formula & space group & case & functional & remark & result \\
\hline
ordered Sr0.5Ca0.5Te2 & P4/nbm, No. 125 & +1.6% strain applied along the [110] axis & HSE06 & - & calculated E_gap 0.7 eV \\
ordered Zn0.25Hg0.75S & R3m, No. 160 & - & PET-OMAD-S (machine-learned potential) & without LO-TO splitting & maximum zone-center phonon frequency (no LO-TO splitting) 316 1/cm \\
Y2CrAlO6 & P4/mmm & - & HSE06 & not the ground state & calculated E_gap 2.8 eV \\
RbPbRhF6 & F-43m, No. 216 & under 6 GPa & OFR2 & - & volume 13 Å3/atom \\
CaInI3 & P21/m & - & HSE06 & doubtful: it includes the strain energy of another functional's geometry & energy relative to the R3m phase -37.80 meV atom⁻¹ \\
LuHI2 & P6_3/mmc, No. 194 & +1.6% strain applied along the [11-20] axis & r²SCAN+D3(BJ) & - & volume 26 Å3/atom \\
HgSnSeTe & R3m, No. 160 & - & HSE06 & doubtful: it includes the strain energy of another functional's geometry & E_form -0.2 eV/atom \\
Ti2CoAl5 & P4/mmm & at 1.5 GPa & PBEsol & - & volumetric change -1.173 % \\